formula	system	theory	shortest nonbonded H···F distance between adsorbate H and surface F [Å]
SiMe3(NHSiMe3) adsorbed on α-cristobalite SiO2(101) with 4.9 F per nm²	molecular adsorption, coverage 0.61 nm⁻²	r2SCAN+rVV10	2.39